Calculated properties

[r²SCAN+SOC] SnGe (space group F-43m): density of states within about 0.4 eV of the Fermi level = 0.035 states/eV per atom
[DFT (PBEsol)] C15 Al2Sc, Hf substituting for Sc, substitution level 1/8: density of states within about 0.4 eV of the Fermi level = 0.509 states/eV per atom
[DFT (PBE)] GeSi3C3Sn (space group P3m1): density of states within about 0.4 eV of the Fermi level = 0.151 states/eV per atom
[DFT (PBEsol)] W2GeSiO8 (space group Cmmm), N substituting for O (next to 1 Si), 12.5% N substitution: density of states within about 0.4 eV of the Fermi level = 0.188 states/eV per atom
[DFT (PBEsol)] GeSi2C2Sn (space group P3m1), neutral Sn antisite on the C site (next to 3 Si and 1 Sn), 24-atom simulation cell: density of states within about 0.4 eV of the Fermi level = 0.127 states/eV per atom
[GFN1-xTB (tight binding)] Si2CGe (space group P-4m2), Al substituting for Si (next to 4 C), 12.5% Al substitution: density of states within about 0.4 eV of the Fermi level = 0.185 states/eV per atom
[DFT (PBE)] NbTiCN (space group R3m): density of states within about 0.4 eV of the Fermi level = 0.343 states/eV per atom
[DFT (PBEsol)] ordered Ni2Ge0.5Si0.5 (space group Pmn2_1): density of states within about 0.4 eV of the Fermi level = 0.435 states/eV per atom
[optB86b-vdW] titanium carbide (space group R-3m), (111) biaxial strain, ε_∥ = +3%: density of states within about 0.4 eV of the Fermi level = 0.159 states/eV per atom
[DFT (PBEsol)] fcc palladium: density of states within about 0.4 eV of the Fermi level = 1.757 states/eV per atom
[DFT-LDA] Cs2TaCl6 (space group I4/mmm) (remark: doubtful: the average over energy may be far from the value at the Fermi level itself, and can even change the other way): density of states within about 0.4 eV of the Fermi level = 0.559 states/eV per atom
[DFT (r2SCAN)] BaSr (space group Pm-3m): density of states within about 0.4 eV of the Fermi level = 1.491 states/eV per atom, shear modulus (Hill average) = 5.21 GPa, Young's modulus (Hill average) = 13.23 GPa, energy of mixing from Sr and Ba in the Im-3m structure = 4.561 meV/atom, Poisson's ratio (Hill average) = 0.270, longitudinal speed of sound in a polycrystal = 2.315 km/s